Calculated properties

| compound | case | method | remark | result |
|---|---|---|---|---|
| amorphous InGaZnO4 (cooled at 270 K/ps) | In atom (bonded to 6 O at 2.05 to 2.28 Å), defect-free, quenched sample 8 | LAK on r2SCAN geometries | such values missed their lab check, which had only other elements; a learned potential made the glass | quadrupole coupling C_Q of ¹¹⁵In -203 MHz |
| amorphous oxide with a metal composition of In:Ga:Zn = 4:1:1 | In atom (bonded to 5 O and 1 H; to 5 O without the defect; 2.23 Å from the defect) at an O vacancy holding two H (charge 0; as two H on metals; the missing O was bonded to 4 In; nearest metals In at 2.2 Å, In at 2.2 Å, In at 2.2 Å, In at 2.3 Å and In at 3.7 Å) | HSE06 on r2SCAN geometries | such values missed their lab check, which had only other elements; a learned potential made the glass; includes a lasting rearrangement of the glass; the sign means little, as η is near 1 | quadrupole coupling C_Q of ¹¹⁵In 219 MHz |
| amorphous In-Ga-Zn oxide (In:Ga:Zn = 4:2:3) | In atom (with a share of the trapped electrons; neighbours O at 2.12, 2.23 and 2.30 Å; nearest metal In at 2.99 Å; 3.58 Å from the defect) at an O vacancy holding one H (charge -1; as H on metal; the missing O was bonded to 1 In, 1 Ga and 2 Zn; nearest metals Ga at 1.7 Å, Zn at 2.1 Å, In at 2.5 Å, Zn at 2.9 Å and Zn at 3.5 Å) | LAK on r2SCAN geometries | such values missed their lab check, which had only other elements; a learned potential made the glass; it may ionize in a larger cell; metals trap two of the electrons, and in HSE06 such forms are almost never as stable as charge +1 | quadrupole coupling C_Q of ¹¹⁵In 301 MHz; field-gradient asymmetry η 0.13 |